- Y2RuAu [P4/mmm]: r²SCAN elastic constant (C11) 179 GPa, elastic constant (C12) 61.2 GPa, elastic constant (C13) 78.1 GPa, elastic constant (C33) 147 GPa, elastic constant (C44) 38.1 GPa, elastic constant (C66) 29.7 GPa
- NiSeO3·2H2O [P21/c, monoclinic]: r2SCAN+U elastic constant (C11) 151 GPa, elastic constant (C12) 38.7 GPa, elastic constant (C13) 34.9 GPa, elastic constant (C22) 81.9 GPa, elastic constant (C23) 34.6 GPa, elastic constant (C33) 71.4 GPa
- BaTi4(PO4)6 [R-3]: r²SCAN elastic constant (C11) 118 GPa, elastic constant (C12) 9.5 GPa, elastic constant (C13) 58.4 GPa, elastic constant (C33) 192 GPa, elastic constant (C44) 70.6 GPa, elastic constant (C14) -10.3 GPa
- Cs2KFeC6N6 [P21/c, monoclinic]: r²SCAN elastic constant (C11) 22.0 GPa, elastic constant (C12) 17.5 GPa, elastic constant (C13) 11.1 GPa, elastic constant (C22) 28.9 GPa, elastic constant (C23) 10.5 GPa, elastic constant (C33) 25.4 GPa
- ordered GaSe0.75S0.25 [P63mc, hexagonal]: r2SCAN+rVV10 elastic constant (C11) 108 GPa, elastic constant (C12) 28.9 GPa, elastic constant (C13) 10.2 GPa, elastic constant (C33) 34.4 GPa, elastic constant (C44) 9.2 GPa
- GaMg2Ca [Cmcm, orthorhombic]: r²SCAN elastic constant (C44) 23.0 GPa, elastic constant (C55) 48.6 GPa, elastic constant (C66) 34.5 GPa
- CdCu2SiTeS3 [Cm, monoclinic]: r²SCAN elastic constant (C46) -1.6 GPa
- Sb2S3 [C2/m, monoclinic]: r2SCAN+rVV10 elastic constant (C11) 21.1 GPa, elastic constant (C12) 8.0 GPa, elastic constant (C13) 12.3 GPa, elastic constant (C22) 75.6 GPa, elastic constant (C23) 18.9 GPa, elastic constant (C33) 30.0 GPa
- CsLi7(P2O7)2 [P-1]: r²SCAN elastic constant (C45) -0.9 GPa, elastic constant (C46) 1.4 GPa, elastic constant (C56) -1.4 GPa
- ScFeZn11 [C2/m]: r²SCAN elastic constant (C44) 75.6 GPa, elastic constant (C55) 55.2 GPa, elastic constant (C66) 47.2 GPa, elastic constant (C15) -1.1 GPa, elastic constant (C25) -3.0 GPa, elastic constant (C35) 7.7 GPa
- Mn2Mg3O8 [Cmce, orthorhombic]: r2SCAN+U elastic constant (C11) 205 GPa, elastic constant (C12) 71.4 GPa, elastic constant (C13) 72.7 GPa, elastic constant (C22) 231 GPa, elastic constant (C23) 81.5 GPa, elastic constant (C33) 209 GPa
- TiNb2Ge6 [C222]: r²SCAN elastic constant (C11) 295 GPa, elastic constant (C12) 54.2 GPa, elastic constant (C13) 61.7 GPa, elastic constant (C22) 288 GPa, elastic constant (C23) 68.7 GPa, elastic constant (C33) 373 GPa
- melonite (NiTe2): r2SCAN+rVV10 elastic constant (C11) 142 GPa, elastic constant (C12) 47.3 GPa, elastic constant (C13) 29.8 GPa, elastic constant (C33) 55.7 GPa, elastic constant (C44) 16.4 GPa, elastic constant (C14) -8.6 GPa
- Ga2La3Si4 [C2/m, monoclinic]: r²SCAN elastic constant (C11) 141 GPa, elastic constant (C12) 68.2 GPa, elastic constant (C13) 15.9 GPa, elastic constant (C22) 145 GPa, elastic constant (C23) 44.6 GPa, elastic constant (C33) 179 GPa
- Ce(H2PO2)3·H2O [P-1, triclinic]: r2SCAN+rVV10 elastic constant (C24) 0.3 GPa, elastic constant (C25) -1.5 GPa, elastic constant (C26) 8.1 GPa, elastic constant (C34) 1.5 GPa, elastic constant (C35) -4.0 GPa, elastic constant (C36) -6.3 GPa
- Ru3La7 [Pnma, orthorhombic]: r²SCAN elastic constant (C44) 9.9 GPa, elastic constant (C55) 18.4 GPa, elastic constant (C66) 13.8 GPa
- SbBO3 [Cc]: r2SCAN+rVV10 elastic constant (C11) 93.0 GPa, elastic constant (C12) 26.9 GPa, elastic constant (C13) 17.9 GPa, elastic constant (C22) 126 GPa, elastic constant (C23) 26.4 GPa, elastic constant (C33) 27.1 GPa
- NiMnF6 [R-3]: r2SCAN+U elastic constant (C15) -8.9 GPa
- MnNiBi2O6 [C2/c, monoclinic]: r2SCAN+U elastic constant (C44) 73.1 GPa, elastic constant (C55) 72.5 GPa, elastic constant (C66) 72.4 GPa, elastic constant (C15) 6.3 GPa, elastic constant (C25) 7.7 GPa, elastic constant (C35) -7.9 GPa
- ordered Hf0.5Zr1.5BiSb [P3m1, trigonal]: r2SCAN+rVV10 elastic constant (C11) 131 GPa, elastic constant (C12) 73.6 GPa, elastic constant (C13) 81.6 GPa, elastic constant (C33) 143 GPa, elastic constant (C44) 92.5 GPa, elastic constant (C14) -0.6 GPa
- CrLaGe3 [P63/mmc, hexagonal]: r²SCAN elastic constant (C11) 186 GPa, elastic constant (C12) 55.5 GPa, elastic constant (C13) 28.7 GPa, elastic constant (C33) 122 GPa, elastic constant (C44) 46.9 GPa
- Cr3Ta2B4 [P21/c, monoclinic]: r²SCAN elastic constant (C44) 225 GPa, elastic constant (C55) 225 GPa, elastic constant (C66) 262 GPa, elastic constant (C15) -5.8 GPa, elastic constant (C25) 10.2 GPa, elastic constant (C35) -17.2 GPa
- K4(CO3)2·3H2O [C2/c, monoclinic]: r2SCAN+rVV10 elastic constant (C11) 52.0 GPa, elastic constant (C12) 31.9 GPa, elastic constant (C13) 20.4 GPa, elastic constant (C22) 52.7 GPa, elastic constant (C23) 30.5 GPa, elastic constant (C33) 71.7 GPa
- ZnPt8Rh2 [C2/m, monoclinic]: r²SCAN elastic constant (C46) 0.7 GPa